Zr diffusion via vacancies in V2AlC (vanadium aluminium carbide) (P63/mmc) (substitutional on the Al site, paired with V_Al) was studied in r2SCAN meta-GGA, where its transition-state zirconium magnetic moment equals 0 Bohr magnetons, its defect relaxation volume in the saddle-point configuration equals 8.2 Å³, its minimum Zr-V distance at the transition state equals 2.68 Å and its minimum Zr-Al distance at the transition state equals 2.83 Å.